crystal & symmetry & system & method & remark & ²⁹Si principal hyperfine coupling constant (smallest in magnitude) [MHz] & ²⁹Si principal hyperfine coupling constant (intermediate in magnitude) [MHz] & ²⁹Si principal hyperfine coupling constant of largest magnitude [MHz] \\
\hline
diamond cubic Si & Fd-3m & interstitial Cu, charge 0, spin 1/2, about Td symmetry, nucleus: Si with 4 Si at 2.35 to 2.36 Å, 9.73 Å from the atom with the most spin, mean of 12 alike & HSE06 & probably depends on the cell's size; the isotropic part lacks core polarization & -3.11 & -3.30 & -4.05 \\
3C-SiC & F-43m & Au on Si's site, 3C polytype, charge 0, spin 3/2, about Td symmetry, nucleus: Si with 4 C at 1.89 Å, 5.34 Å from the atom with the most spin, mean of 12 alike & HSE06 & the isotropic part lacks core polarization & 0.39 & 0.51 & 0.55 \\